Calculated properties

- N_O point defect close to the interface of amorphous HfO₂ on amorphous In₂O₃, at a depth of 5.5 Å in amorphous In₂O₃ from interface 1: r2SCAN (remark: one site in one model; shallow levels aren't counted; includes a wider rearrangement of the stack; a lower state of another sort isn't counted) stable charge with the Fermi level at the VBM of amorphous In2O3 7 e, stable charge with the Fermi level at the CBM of amorphous In2O3 5 e